Calculated properties

Q: What does PBE+D3(BJ) give for Br$_{6}$GeMg in R3, #146?
A: The lattice constant a is 6.512 Å, the lattice constant c is 18.51 Å, the ρ$_{calc}$ is 4.224 g/cc, the average nearest-neighbour interatomic distance is 2.533 Å and the mean layer spacing is 6.169 Å.

Q: What does LDA give for a 2D form of HfSe$_{3}$SnTe in Cm, #8 (2 ML) (remark: doubtful)?
A: The electron work function is 5.66 eV.

Q: What does LDA give for S$_{3}$Se$_{5}$Sn$_{4}$ in Cm, #8 (remark: doubtful: it includes the strain energy of another functional's geometry)?
A: The E$_{form}$ is -0.39 eV/atom.

Task: estimate the HSE06@PBE result for a 2D form of S$_{2}$Se$_{4}$Sn$_{3}$ in Cm, #8 (2 ML).
Answer: computed band gap 1.33 eV

Task: estimate the r2SCAN result for a C substitutional on N (site 4 of 4) in Hf$_{2}$N$_{7}$Ti$_{5}$ in C2/m, #12 (x_C = 7.14%).
Answer: N(E) within ~0.4 eV of E$_{F}$ 0.373 states/eV per atom

Q: What does PW91 give for a neutral vacancy on the Sn sublattice (site 1 of 2) in CuInP$_{4}$Sn$_{2}$ in I-4, #82 (32 atoms per supercell, pure elements as reference) (remark: doubtful: it includes the strain energy of another functional's geometry)?
A: The energy of formation is 3.06 eV.

Q: What does LDA give for the (110) face of LuN$_{2}$Y in P4/mmm, #123 (film 4.7 angstroms in thickness)?
A: The IP is 3.13 eV.

Task: estimate the LDA result for BiS$_{3}$Sb$_{3}$Te$_{3}$ in R3m, #160.
Answer: computed widest band gap in the vicinity of the Fermi level 0.311 eV and computed energy gap between occupied and unoccupied states 0.311 eV

As measured, bulk LiNbO3 (R3c) has an optical gap of 3.78 eV (single crystal, indirect, non-reduced crystal, optical absorption).
Q: What does HSE06@PBE give for the (11-20) face of trigonal lithium metaniobate (film 7.7 angstroms in thickness)?
A: The computed band gap is 4.77 eV.

Q: What does PBE+U give for BaO$_{6}$SrTiZr in F-43m, #216 (remark: doubtful)?
A: The harmonic mean of the directional hole effective masses is 1.239 m_e.

Task: estimate the PET-OMat-S (machine-learned potential) result for GeRuS in Pmn2$_{1}$, #31.
Answer: E$_{form}$ -0.42 eV/atom

Task: estimate the rev-vdW-DF2 result for neutral antisite Ge on the Sb sublattice in GaGe$_{2}$SbTe$_{5}$ in P3m1, #156 (36 atoms per supercell, pure elements as reference).
Answer: energy of formation 0.07 eV

Task: estimate the CHGNet 0.3.0 (machine-learned potential) result for the (010) face of C$_{3}$CaCd$_{2}$N$_{6}$ in C2/m, #12 (film 5.3 angstroms in thickness).
Answer: E$_{surf}$ 0.24 J/m²

Q: What does r2SCAN give for a neutral vacancy on the O sublattice (site 2 of 2) in AlGaO$_{6}$Sc$_{2}$ in R3, #146 (40-atom simulation cell)?
A: The mean outward displacement of first-shell atoms from the defect site is -0.006 Å and the largest atomic shift in the host crystal is 0.215 Å.

Task: estimate the PBE result for the (11-20) face of GeSi$_{2}$Sn in R3m, #160 (8.1 Å thick hydrogen-passivated film).
Answer: IP 4.57 eV

Task: estimate the LDA result for the neutral Si self-interstitial in FeB-type hafnium monosilicide (supercell of 32 atoms, under hafnium-rich conditions) (remark: doubtful: it includes the strain energy of another functional's geometry).
Answer: energy of formation 5.58 eV